Calculated properties

formula & symmetry & case & experiment & method & remark & conduction-band effective mass [m_e] \\
\hline
AlB$_{4}$N$_{5}$ & R3m & - & - & DFT (PBEsol) & - & 0.50 \\
B$_{2}$NP & P-6m2 & at p = 6 GPa & - & rev-vdW-DF2 & - & 0.09 \\
Mg2ScGa3O8 & Cm & +1.5% biaxial strain in the (001) plane & - & DFT-LDA & - & 0.29 \\
AlTaO4 & P-4m2 & - & - & rSCAN & doubtful & 0.85 \\
K$_{2}$VNbO$_{6}$ & Fm-3m & - & - & DFT (PBEsol) & doubtful & 0.37 \\
ordered Sn$_{0.5}$Si$_{0.5}$O$_{2}$ & P2 & - & - & DFT (PBE) & - & 0.51 \\
HfSi$_{2}$N$_{4}$ & Imma & - & - & GFN1-xTB (tight binding) & doubtful & 1.22 \\
ordered GaSe$_{0.5}$S$_{0.5}$ & - & atomically thin sheet, biaxial strain ε$_{∥}$ = -0.5% & - & DFT (PBE) & - & 0.19 \\
diamond (carbon) & - & - & electron mass = 0.386 m_e (diamond, single crystal, conductivity, time-resolved cyclotron resonance) & SCC-DFTB (tight binding) & - & 0.37 \\
ordered In$_{0.2}$Ga$_{0.6}$Al$_{0.2}$P & R3m & - & - & DFT (r2SCAN) & doubtful & 0.19 \\
CuBiBr$_{2}$I$_{2}$ & P2/m & - & - & r²SCAN+rVV10 & - & 0.53 \\
MgP$_{2}$SnS$_{6}$ & - & atomically thin sheet, biaxial strain ε$_{∥}$ = -1.6% & - & DFT (PBEsol) & - & 0.68 \\
ordered Zn$_{0.5}$Cd$_{0.5}$In$_{2}$Se$_{4}$ & C2 & +1% axial strain in the [001] direction & - & DFT-LDA & - & 0.10 \\
ordered Si$_{0.5}$Ge$_{2.5}$N$_{4}$ & Pm & - & - & DFT (r2SCAN) & - & 0.29 \\
MoSSe & - & atomically thin sheet & - & DFT (PBEsol) & doubtful & 0.52 \\
rock salt calcium selenide & Fm-3m & - & - & DFT (r2SCAN) & - & 0.40 \\
Na$_{2}$MgF$_{4}$ & I4/mmm & - & - & DFT (PBEsol) & - & 0.56 \\
barium zirconate & I4/mcm & -1% axial strain in the [001] direction & - & DFT (PBEsol) & - & 0.49 \\
ordered Sn$_{0.25}$Ge$_{0.25}$Si$_{0.5}$O$_{2}$ & P3 & at p = 8 GPa & - & DFT (r2SCAN) & - & 0.54 \\
ordered InGa$_{0.5}$Al$_{0.5}$S$_{3}$ & R3 & R3 site ordering, fraction of unlike pairs = 88% & - & DFT (PBEsol) & - & 0.11 \\
ordered Rb$_{0.5}$Li$_{0.5}$BiO$_{2}$ & C2 & - & - & DFT (PBE) & - & 0.65 \\
Ge2SnSiO8 & Pm & - & - & DFT (PBEsol) & - & 0.25 \\
ordered Mg$_{0.5}$Cd$_{0.5}$SnO$_{3}$ & R3 & [11-20]–[0001] shear strain: +3.6% & - & PBE+D3(BJ) & - & 0.20 \\
LiInCl2 & P4/mmm & - & - & DFT (PBEsol) & - & 0.39 \\